First-principles data

Calculations on the homogeneous gas reaction in which SiCl(CH3)3 and AlH3 swap ligands to yield SiH(CH3)3 and AlH2Cl with ωB97M-V//ωB97X-D3(BJ) (remark: not checked against measurements) yield a ΔH_rxn at 298 K of -47.2 kJ mol⁻¹, a Gibbs free energy of reaction at 100 °C and 1 bar of -52.7 kJ mol⁻¹, a Gibbs free energy of reaction at 200 °C and 1 bar of -54.1 kJ mol⁻¹, a Gibbs free energy of reaction at 300 °C and 1 bar of -55.4 kJ mol⁻¹ and a Gibbs free energy of reaction at 400 °C and 1 bar of -56.7 kJ mol⁻¹.
Calculations on P substituting for Si at the (131) twin boundary in C54 TiSi2 (1.37 solute atoms per nm², with a the shortest axis and c the longest) with PBEsol + Landauer transport (remark: the same calculation in r2SCAN missed its lab check on pure metals' clean boundaries; may not be converged) yield an excess specific resistance relative to the clean boundary of -0.020 fΩ m², a specific resistance of 1.90 fΩ m², an average reflection probability R of 54.2 % and a Landauer conductance per unit cross-sectional area of 0.2854 ×10¹⁵ S/m².
With optB88-vdW//r2SCAN+rVV10, we obtain for the reaction NH2* + nPrCOOH → C4H7O2* + NH3 (nPrCOOH = butanoic acid) on a-Si3N4 slab terminated by NH2 (4.3 nm⁻²) and NH (4.3 nm⁻²) (1.16 nm² supercell) (remark: r2SCAN+rVV10 missed its lab check on barriers; its edge-sharing tetrahedra may be unusually reactive; one patch of a glass that a learned potential made; the slab has a lower form) an activation barrier relative to the adsorbed state of 0.88 eV and a transition-state energy relative to the separated reactants of -0.30 eV.
With LAK on r2SCAN geometries, we obtain for an O atom (bonded to 3 In; to 3 In and 1 Zn without the defect; 2.42 Å from the defect) at an O vacancy (charge +2; the missing O was bonded to 4 In; nearest metals In at 2.4 Å, In at 2.6 Å, In at 2.6 Å, In at 2.7 Å and Ga at 3.8 Å) in amorphous In-Ga-Zn oxide (In:Ga:Zn = 3:2:1) (remark: such values missed their lab check; a learned potential made the glass) a nuclear quadrupole coupling constant C_Q of ¹⁷O of 4.94 MHz.
With r2SCAN on r2SCAN+rVV10 geometries, we obtain for a C atom (bonded to 3 H and Si; one of 3 alike) of intact adsorbed SiHMe3 on dried amorphous SiO2 surface with strained, exposed Si and a free OH density of 1.4 nm⁻² (areal coverage of 0.69 per square nanometer) (remark: one small patch, and a learned potential made the glass; the surface is metastable, as it has a lower form; at best metastable, as a reacted form is lower) a net Bader charge of the carbon atom in the ground state of -0.79 e, a Bader charge on C in the core-hole state, including the charge of the hole of -1.40 e, a Bader electrons gained by the adsorbate upon core-hole creation (overestimates the charge transfer) of 0.08 and a range of initial-state C 1s core-level shifts among like atoms (max − min) of 0.37 eV.
Calculations on Y-substituted InGaZnO4 (R3m, 25% of the Zn sublattice, 3.1×10²¹ cm⁻³) (crystal with separate Ga and Zn layers, neutral dopants in a periodic supercell, undoped r2SCAN lattice parameters, without SOC) with r2SCAN (remark: the same calculation in HSE06 missed its lab check) yield a Burstein–Moss shift of the undoped host at the same electron concentration in the rigid-band approximation of 1.984 eV, a rigid-band conductivity effective mass of the pure host at the same free-electron density of 0.659 mₑ and an unscreened plasma energy of the undoped host in the rigid-band approximation at the same electron concentration of 2.53 eV.
With HSE06, we obtain for a stack of orthorhombic Hf0.5Zr0.5O2 between TiN(111) electrodes with 5.6 more O per nm² (remark: one small model of the interface; run without spin) an electrons gained by the electrode per interface area (QTAIM/Bader) of -10.01 per nm².
With PBEsol, we obtain for orthorhombic (oIII, Pca2_1) HfO2 with 4.69% of its oxygen sites left vacant without charge compensation (fully relaxed Hf32O61 supercell) (remark: not checked against measurements) a unit-cell parameter a of 5.228 Å, a b-axis length of 5.012 Å and a c-axis lattice constant of 5.011 Å.
With r2SCAN + Landauer transport, we obtain for C segregated to the Σ75 (3 -4 0)/(2 -11 10) asymmetric grain boundary (52.2°) in fcc Ir (most stable arrangement found, 1.8 solute atoms per nm²) (remark: this method missed its lab check on pure metals' clean boundaries) an excess specific resistance relative to the clean boundary of 0.024 fΩ m², a specific resistance of 0.611 fΩ m², a mean electron reflection probability for incidence from the (3 -4 0) grain of 55.6 %, a mean electron reflection probability for incidence from the (2 -11 10) grain of 55.0 % and a Landauer conductance per unit cross-sectional area of 0.9050 ×10¹⁵ S/m².
Calculations on the gas-phase oxidative addition Ru(chd)(CO)2 + HCl → RuH(chd)Cl(CO)2 (chd: 1,3-cyclohexadiene) with transition-state theory with Eckart tunneling on ωB97M-V//ωB97X-D3(BJ) (remark: this method missed its lab check on rates; part of the path wasn't followed, so the barrier may be higher; a lower saddle may exist; overstated, as the saddle lies below the reactants; may be far slower at low pressure) yield a log10 of the bimolecular rate constant in cm³/(molecule·s) at 100 °C (high-pressure limit) of -10.7, a log10 of the bimolecular rate constant in cm³/(molecule·s) at 200 °C (high-pressure limit) of -11.3, a log10 of the bimolecular rate constant in cm³/(molecule·s) at 300 °C (high-pressure limit) of -11.6 and a log10 of the bimolecular rate constant in cm³/(molecule·s) at 400 °C (high-pressure limit) of -11.9.
With RPBE//rev-vdW-DF2, we obtain for CH3C(CH)CH2 on Al-terminated RuAl(100) (remark: the same calculation in rev-vdW-DF2 missed its lab check) a ΔE_form (ref. CH4(g) and H2(g)) of 4.39 eV.
With r2SCAN+rVV10, we obtain for the reaction Si-CH3 + HF → Si-F + CH4 of one molecule with one Si-CH3 bond in amorphous hydrogenated silicon carbonitride (a-SiCN:H) containing 39 at.% hydrogen (Si36N22C28H54 model) (transition state of attack on Si (linked to 2 N, 2 C) with C leaving (linked to 3 H, 1 Si, at 107°/111°/115° to the bond), for one representative linkage of 1.87 Å) (remark: the glass is a bond-switching model) a Bader effective charge of the Si being attacked of 2.90 e, a Bader charge q(C) of the leaving atom of -0.61 e, a Bader effective charge of the F atom originating from the molecule of -0.79 e and a partial charge (Bader) on the transferred H of 0.45 e.